stannite-type Cu₂CdSiTe₄, Pd replacing Cd, 1/4 substitution by HSE06 (remark: doubtful: it includes the strain energy of another functional's geometry) -> ΔE_sub 1.12 eV
Al₄As₃Sb (I2₁2₁2₁), neutral vacancy on the Sb sublattice, 32-atom host supercell by HSE06 (remark: doubtful) -> calculated largest spacing between adjacent energy levels near the Fermi level 0.285 eV
NaAuS2O8 (P21/c), neutral Na vacancy, 48-atom cell, from the pure elements by r2SCAN -> ΔE_f 6.26 eV
TiRhCu2 (I4/mmm), Zr substituting for Ti, 1 in 9 by PBEsol -> N(E) within ~0.4 eV of E_F 0.403 states/eV per atom
La₂Ir₆Zn (P-3m1) by LDA -> N(E) within ~0.4 eV of E_F 0.911 states/eV per atom
MnFe2Ni (I4/mmm) by MEAM (force field) -> G_Hill 47.44 GPa, VRH-averaged elastic modulus E 129.3 GPa, elastic stiffness coefficient c11 194.5 GPa, elastic stiffness coefficient c12 146.1 GPa, elastic stiffness coefficient c13 138.3 GPa, elastic stiffness coefficient c33 182.4 GPa
TaW2MoSe8 (P-6m2), neutral Mo-on-Se antisite (site 2 of 4), 36-atom cell by rVV10 -> N(E) within ~0.4 eV of E_F 0.410 states/eV per atom
NaLiO₂ (P6₃/mmc) by SevenNet-0 (machine-learned potential) -> elastic stiffness coefficient c44 19.65 GPa, Poisson's ratio from the Hill-averaged bulk and shear moduli 0.276, isotropic aggregate V_P 5.696 km s⁻¹, S-wave velocity of the polycrystalline material 3.168 km s⁻¹, Debye temperature from elastic constants 476.1 K
BaZrP2 (R-3m) by PBEsol -> N(E) within ~0.2 eV of E_F 0.198 states/eV per atom, avg. Fermi velocity v_F 5.440 10⁵ m/s, G_Hill 44.66 GPa, VRH-averaged elastic modulus E 112.2 GPa, elastic stiffness coefficient c11 123.8 GPa, elastic stiffness coefficient c12 36.88 GPa
Hf₄NiSn (P4/mcc), (1 0 1) facet, 6.3 Å slab by r2SCAN -> surface energy σ 1.70 J/m2
In₃Se (R-3m), S replacing Se, 1/7 substitution by r2SCAN+SOC -> N(E) within ~0.4 eV of E_F 0.368 states/eV per atom
Ca3YAu4 (Im-3m), neutral O interstitial, 32-atom cell by HSE06 -> N(E) within ~0.4 eV of E_F 0.500 states/eV per atom
VW₃B₈ (P6/mmm) by MACE-MPA-0 (machine-learned potential) -> elastic stiffness coefficient c44 148.7 GPa, maximum zone-centre phonon frequency ω_max of the modelled cell 893.2 cm-1, mixing enthalpy with respect to P6/mmm VB₂ and P6/mmm WB₂ -16.96 meV/atom, Poisson's ratio from the Hill-averaged bulk and shear moduli 0.240, isotropic aggregate V_P 6.841 km s⁻¹, S-wave velocity of the polycrystalline material 4.003 km s⁻¹
Ru₃Co₂Al₅ (P2/m) by r2SCAN -> N(E) within ~0.4 eV of E_F 0.616 states/eV per atom
Al₅N₄P (I-4m2) by HSE06 -> N(E) within ~0.4 eV of E_F 0.026 states/eV per atom
Rb₂NaRhCl₆ (P-3m1), (11-20) facet, 10.4 Å slab by HSE06 -> calculated smallest valence-to-conduction band gap at the same k-point 3.199 eV